Formula	Symmetry	Functional	Remark	Result
Ti3Ir2NiGaSi2	Amm2, orthorhombic	MACE-MPA-0 (machine-learned potential)	-	shear modulus (Hill average) 68.58 GPa; Young's modulus (Hill average) 180.1 GPa; highest zone-centre vibration of the computed cell 297.0 cm⁻¹; energy of mixing from Ti3Ir2NiGa3 and Ti3Ir2NiSi3 in the P-62m structure 1.971 meV/atom; Poisson's ratio (Hill average) 0.313; longitudinal speed of sound in a polycrystal 5.212 km/s
Hg3S2Se	Cmc21, orthorhombic	Stillinger-Weber (force field)	-	shear modulus (Hill average) 22.27 GPa; Young's modulus (Hill average) 59.71 GPa; Poisson's ratio (Hill average) 0.340; longitudinal speed of sound in a polycrystal 3.412 km/s; transverse speed of sound in a polycrystal 1.679 km/s; elastic Debye temperature 189.2 K
ordered FrNa0.75Li0.25Te	I-42m, tetragonal	PET-MAD-S 1.6 (machine-learned potential)	-	shear modulus (Hill average) 6.08 GPa; Young's modulus (Hill average) 15.85 GPa; highest zone-centre vibration of the computed cell 233.8 cm⁻¹; energy of mixing from FrNaTe and FrLiTe in the P4/nmm structure 6.910 meV/atom; Poisson's ratio (Hill average) 0.304; longitudinal speed of sound in a polycrystal 2.061 km/s
BiGaTeO6	P312, trigonal	SevenNet-l3i5 (machine-learned potential)	-	shear modulus (Hill average) 56.63 GPa; Young's modulus (Hill average) 147.9 GPa; elastic constant C11 236.0 GPa; elastic constant C12 113.1 GPa; elastic constant C13 81.33 GPa; elastic constant C33 155.6 GPa
inverse perovskite Ba3PbO	-	DFT-HSE06	-	shear modulus (Hill average) 27.27 GPa; Young's modulus (Hill average) 65.97 GPa; elastic constant C11 69.75 GPa; elastic constant C12 21.91 GPa; elastic constant C44 29.76 GPa; Poisson's ratio (Hill average) 0.210
V5Sn	Cmmm	MACE-MPA-0 (machine-learned potential)	-	shear modulus (Hill average) 59.08 GPa; Young's modulus (Hill average) 155.6 GPa; highest zone-centre vibration of the computed cell 272.8 cm⁻¹; Poisson's ratio (Hill average) 0.317; longitudinal speed of sound in a polycrystal 5.594 km/s; transverse speed of sound in a polycrystal 2.897 km/s
ScZrP2	R-3m, rhombohedral	PET-OMAD-S (machine-learned potential)	-	shear modulus (Hill average) 65.02 GPa; Young's modulus (Hill average) 165.2 GPa; elastic constant C11 203.7 GPa; elastic constant C12 64.35 GPa; elastic constant C13 92.96 GPa; elastic constant C33 172.7 GPa
ordered CdPtSi0.25Ge0.75	Pm, monoclinic	PET-OMAD-S (machine-learned potential)	doubtful: it relaxed to a cell whose proportions differ from the given one's by over 8%	shear modulus (Hill average) 27.83 GPa; Young's modulus (Hill average) 77.55 GPa; highest zone-centre vibration of the computed cell 315.4 cm⁻¹; energy of mixing from CdPtSi and CdPtGe in the Pnma structure -0.807 meV/atom; Poisson's ratio (Hill average) 0.393; longitudinal speed of sound in a polycrystal 3.651 km/s